Simulation summary

AgCoTa (Cmcm), +0.8% uniaxial strain along [010] by DFT (PBEsol) → volume per atom 15.0 Å³/atom
InPu2Si (P4/mmm) by HSE06 hybrid DFT (remark: not the ground state; doubtful: it relaxed to a cell whose proportions differ from the given one's by over 8%) → volume per atom 24.3 Å³/atom
InLa3Mg2 (Cmmm) by MACE-MPA-0 (machine-learned potential) → volume per atom 31.0 Å³/atom
Zn5Hg3S7Se (P3m1) by r2SCAN meta-GGA → volume per atom 22.3 Å³/atom
RuLaCa2O6 (C2/m) by r2SCAN meta-GGA → volume per atom 13.9 Å³/atom
Y4PtGa3 (Imm2) by SevenNet-l3i5 (machine-learned potential) → volume per atom 23.8 Å³/atom
Cu4La4O4SSe3 (P4mm) by r2SCAN meta-GGA → volume per atom 17.8 Å³/atom
SnY4Mg3 (R-3m), -2.4% uniaxial strain along [11-20] by r2SCAN meta-GGA → volume per atom 26.6 Å³/atom